Calculated properties

We ran GGA-PBE on the hafnium titanium nitride HfTiN2 [No. 123] (+3.6% [100]/[001] shear strain) and found that its avg. NN distance rNN is 2.208 Å, its d_min(Ti–first shell) is 2.208 Å and its longest Ti–X distance (X = first-shell neighbor) is 2.216 Å.

When the lithium indium iron oxide Li2InFeO4 [No. 119] (+1.2% [100]/[001] shear strain) is calculated with DFT-LDA, the avg. NN distance rNN is 2.000 Å, the d_min(Li–first shell) is 2.046 Å and the longest Li–X distance (X = first-shell neighbor) is 2.244 Å.

We ran r²SCAN on the cesium zinc zirconium fluoride Cs2Zn3ZrF12 [No. 166] (+3.6% biaxial strain in (0001), no Poisson relaxation) and found that its avg. NN distance rNN is 2.153 Å.

When intermetallic HfCd3 [No. 139] (using the HfAl3 cell parameters) is calculated with r²SCAN, the avg. NN distance rNN is 2.810 Å and the Cd-site bond length averaged over the 12 nearest neighbours is 2.879 Å.